formula & case & functional & remark & XPS chemical shift of In 3d5/2 from the substrate component [eV] & In 3d5/2 core-level shift excluding final-state screening, relative to the same line of the substrate [eV] & final-state term of ΔE_B(In 3d5/2) relative to the substrate peak [eV] \\
\hline
hydroxylated bixbyite In2O3(111), with 3.4 bridging OH per nm² & surface In atom (bonded to 5 O, and to O of the adsorbate; 1.4 Å below the adsorbate-free surface's top heavy atom; one of 2 alike) beside the adsorbed product of the step OH* + AcOH → OAc* + H2O, coverage 0.56 per nm² & r²SCAN ΔSCF on r²SCAN+rVV10 geometries & the product may have lower forms & 0.12 & -0.01 & 0.13 \\